DFT results

r2SCAN run on B2 CuPd (Pm3̄m), Cr_Cu defect, 1 in 16 finished: lattice constant a = 2.985 Å, mean distance from the doped site to its 8 nearest neighbours = 2.587 Å, change in volume per atom = 0.519 %
WC run on monoclinic ordered InP₀.₄As₀.₂Sb₀.₄ (Cm), Se_P defect, 1 in 6 (remark: doubtful: it includes the strain energy of another functional's geometry) finished: substitution energy = -0.20 eV
PET-OMat-S (machine-learned potential) run on hexagonal Ni₄LaCaGe₂ (P6̄m2) finished: volume = 18.0 Å³ per atom
r2SCAN+SOC run on HfTaNb (P3m1), (11-20) surface, 7.0 Å film (remark: doubtful: it includes the strain energy of another functional's geometry) finished: surface energy = 2.20 J/m²
rMS-RPBEl run on rhombohedral Pb₂IrNaO₆ (R3), Pb_Na (q = 0) defect, 40-atom cell finished: density of states within about 0.4 eV of the Fermi level = 0.363 states/eV per atom
PBEsol run on (101̄0) rhombohedral BiMg₅ surface (R32), 8.0 Å film finished: work function = 3.46 eV
r2SCAN run on Fe3Pt2Ni3 (P4mm), neutral H interstitial, 32-atom cell finished: largest shift of a host atom = 0.058 Å
HSEsol run on (1 1 0) monoclinic Ni₃Te₂Se₄ surface (C2/m), 7.2 Å film finished: density of states within about 0.2 eV of the Fermi level = 0.341 states/eV per atom
PBEsol run on rhombohedral Sn₂Mg (R32) finished: lattice constant a = 5.685 Å, lattice constant c = 15.81 Å
PBEsol+DMFT run on trigonal Ni₃PdPt₂ (P3m1) finished: largest lasting moment of a d shell in the paramagnet = 0.546 μB, largest instantaneous moment of a d shell = 1.064 μB, mass enhancement of the quasiparticles = 2.300
PBEsol run on (1 0 0) orthorhombic Zr₂HfN surface (Immm), 9.9 Å film finished: work function = 3.00 eV
r2SCAN run on (0 1 0) orthorhombic AlCu₃Ti₂ surface (Cmmm), 12.7 Å film finished: mean distance to the nearest neighbour = 2.545 Å, distance between the film's outermost nuclei = 10.80 Å, shortest distance between two atoms = 2.466 Å
HSE06 run on hexagonal Ga₃Pd₂Gd (P6/mmm) finished: elastic constant C13 = 77.25 GPa, elastic constant C33 = 241.9 GPa, elastic constant C44 = 61.10 GPa, largest spin moment on one atom = 7.123 μB, Poisson's ratio (Hill average) = 0.271, longitudinal speed of sound in a polycrystal = 4.716 km/s
r2SCAN run on tetragonal ZnPdTi₂ (I4/mmm), Mg_Ti defect, 1 in 18 finished: density of states within about 0.4 eV of the Fermi level = 1.075 states/eV per atom
AM05 run on tetragonal Al₆GaYN₈ (P4̄2m) finished: calculated widest gap near the Fermi level = 2.628 eV, calculated gap between filled and empty levels = 2.628 eV
r2SCAN+rVV10 run on monoclinic AuAg₃Ca₂Ge₂S₈ (P2) finished: calculated band gap = 1.07 eV